Computed values

monoclinic FHLi (space group C2/m, No. 12); r2SCAN meta-GGA; static dielectric constant ε_0: 4.5